Benchmark for Sc(NO3)2(OH)·3H2O (P-1)

Density: lab: 1.889 g/cm³ (triclinic) | calculated: r²SCAN+rVV10 2.11 g/cm³